Calculated properties

* CoWO4·H2O (P-1): r2SCAN+U smaller of the donor d-orbital contribution to the VBM and the acceptor d-orbital contribution to the CBM 10 %
* Mn2 Nb1 O6 Sc1 (R3): r2SCAN smaller of the donor d-orbital contribution to the VBM and the acceptor d-orbital contribution to the CBM 60 %